Simulation summary

In3Ga3Se4Te2, free-standing 2D crystal / PBEsol+D3(BJ) (remark: doubtful) / E_vac − E_CBM 4.05 eV
Tl3Ga3Se4Te2, sheet / PBEsol (remark: doubtful) / E_vac − E_CBM 4.51 eV
CrOCl (chromium(III) oxychloride), free-standing 2D crystal, uniaxially strained in-plane by -1%, normal to a shortest lattice vector / LAK / E_vac − E_CBM 4.82 eV
GeO (germanium(II) oxide), free-standing 2D crystal / WC / E_vac − E_CBM 3.51 eV
ordered SnS0.5Se0.5, free-standing 2D crystal / PBEsol / E_vac − E_CBM 3.40 eV
ScGeBiTe4, free-standing 2D crystal, strained +1% along both in-plane axes / HSEsol (remark: doubtful) / E_vac − E_CBM 5.08 eV
ZrS2 (zirconium(IV) sulfide), free-standing 2D crystal, keeping the SnS2 lattice / HSE06@PBE / E_vac − E_CBM 4.81 eV
HfSn2S6, sheet, +4.8% biaxial strain in its plane / r2SCAN / E_vac − E_CBM 5.78 eV
GeBiGaTe4, free-standing 2D crystal / HSE06 (remark: doubtful: this k-mesh is coarse for a metal) / E_vac − E_CBM 4.68 eV
B2NAs, free-standing 2D crystal / HSE06 / E_vac − E_CBM 3.60 eV
CeNI, free-standing 2D crystal / r2SCAN / E_vac − E_CBM 4.93 eV
ordered HfSe0.75Te1.25, free-standing 2D crystal, strained -0.75% along both in-plane axes / r2SCAN / E_vac − E_CBM 4.76 eV